{"compound": "freestanding (011)-oriented HfO₂ thin film 12 cation layers thick, cut from the ferroelectric orthorhombic Pca2_1 phase", "system": "P along c, 1 F⁻ adsorbed on the P+ surface and 1 F substituting for O on the P− surface per 37 Å²", "method": "r²SCAN+rVV10", "remark": "not checked against measurements", "separation of cation layers 7 and 8 (layer 1 at the face with positive polarization charge) [Å]": 1.770, "separation of cation layers 8 and 9 (layer 1 at the face with positive polarization charge) [Å]": 1.791, "separation of cation layers 9 and 10 (layer 1 at the face with positive polarization charge) [Å]": 1.755, "separation of cation layers 10 and 11 (layer 1 at the face with positive polarization charge) [Å]": 1.855, "separation of cation layers 11 and 12 (layer 1 at the face with positive polarization charge) [Å]": 1.607}
{"compound": "freestanding (011)-oriented Hf₀.₅Zr₀.₅O₂ thin film 8 cation layers thick, cut from the ferroelectric orthorhombic Pca2_1 phase", "system": "polar axis along c, alternating Hf and Zr planes, 2 OH⁻ adsorbed on the positive surface and 2 H⁺ on the negative surface per 37 Å² cell", "method": "r²SCAN+rVV10", "remark": "not checked against measurements", "separation of cation layers 7 and 8 (layer 1 at the face with positive polarization charge) [Å]": 1.739}